{"compound": "Zr4CoAg", "space_group": "P4/mmm", "method": "r²SCAN+rVV10", "net moment [μB/atom]": 0.18}